Computed values

With LDA, we obtain for an Au-for-Zn substitution (Au_Zn) in Zn2HgCdS4 (P-42m) (on 1 of 8 sublattice sites) (remark: doubtful: it includes the strain energy of another functional's geometry) a substitutional energy of 2.5 eV.
Calculations on the (110) Rh3Nb2Mg surface (P4/mmm) (t_film = 4.1 Å) with BEEF-vdW (remark: doubtful) yield an average DOS within approximately ±0.2 eV of the Fermi level of 0.912 states/eV per atom.
With PBEsol, we obtain for the (10-10) D019 Ir3W surface (t_film = 4.8 Å) a WF of 5.1 eV.
Calculations on the (110) AlIrRuTi surface (F-43m) (t_film = 6.4 Å) with r²SCAN yield a WF of 4.7 eV.
Calculations on K2TlPO4 (I-42m) with SevenNet-l3i5 (machine-learned potential) yield an E_f of -1.9 eV per atom.
With TPSS, we obtain for a neutral vacancy on the Ru sublattice (V_Ru) (next to 4 Co, 4 Ru and 4 Ta) in Co3Ru3Ta2 (P4mm) (vs. pure elements, 32 atoms/cell) (remark: doubtful: it includes the strain energy of another functional's geometry) a defect formation enthalpy ΔH_f of 2.6 eV.
With rVV10, we obtain for CoMnSe2 (P-4m2) (remark: doubtful) a magnetic moment per atom of 0.4 Bohr magnetons per atom.
Calculations on the (100) URb2O4 surface (I4/mmm) (t_film = 10.8 Å) with TASK yield a VBM depth below vacuum of 3.0 eV.